DFT results

According to DFT-PBEsol, Ga2InBN4 (space group R3m) (remark: without LO-TO splitting) has a top optical phonon of 1122 cm-1.
According to r2SCAN+rVV10, CuAg (space group I4_1/amd) has a theoretical band gap of 0.00 eV.
At the SOGGA level, SrKP (space group R-3m) shows an energy of formation of -0.56 eV/atom.
According to DFT (LDA), In6Zr (space group Fm-3m) has a density of states within about 0.2 eV of the Fermi level of 0.495 states/eV per atom.
According to DFT-r2SCAN, AgTi4SnC2 (space group P-6m2) has a resistivity from phonons at 300 K (in the basal plane) of 29.49 μΩ cm, a resistivity from phonons at 300 K (along c) of 116.3 μΩ cm, an electron-phonon coupling constant λ of 0.515 and an electrons' mean free path at 300 K of 5.726 nm.
According to DFT-r2SCAN, Ba3Br2Cl4 (space group Amm2) has a mean electron mass of 0.64 m_e.
According to DFT-PBEsol, Ga2B3As3Sb2 (space group Imm2) (at 16 GPa) (remark: without LO-TO splitting) has a top optical phonon of 684 cm-1.
At the DFT (LDA) level, A15 SnV3 (space group Pm-3n) ((001) in-plane biaxial strain of +1%, no out-of-plane cell relaxation) shows a density of states within about 0.2 eV of the Fermi level of 1.596 states/eV per atom, an energy relative to the unstrained cell of 2.825 meV/atom and a mean in-plane stress, positive in tension of 3.438 GPa.
According to DFT-HSE06, Ca2PtSe (space group R-3m) has a theoretical smallest direct gap of 1.496 eV.
At the HSE06+D3(BJ) level, cinnabar (HgS) (space group P3221) (-1.5% biaxial strain in the (10-10) plane) shows a theoretical band gap of 2.17 eV. As measured, unstrained HgS (hexagonal, P3121) has a band gap of 2.0 eV (300 K).
According to DFT-PBEsol, ZnRuSrH6 (space group R3m) has a static permittivity of 18.9.
According to r2SCAN+SOC, Fe2MnSi (space group Fm-3m) (+1.5% [001] uniaxial strain) has a net moment of 0.75 μB/atom. Experiment gives unstrained Fe2MnSi (L2_1, Fm-3m) a saturation moment per atom of 0.44 μB.
At the DFT-PBEsol level, Pd2TiO6 (space group P-31m) (remark: doubtful) shows a mean electronic relative permittivity of 15.03 and a long-wavelength refractive index (mean over directions) of 3.877.
At the DFT-r2SCAN level, Al5PAs2Sb2 (space group Imm2) shows an energy of formation of -0.47 eV/atom.
According to PBE0, Bi2RbCsF8 (space group C2) has a theoretical smallest direct gap of 6.844 eV.
At the DFT-HSE06 level, AlPt2Si2 (space group C2/m) shows an energy of formation of -0.66 eV/atom.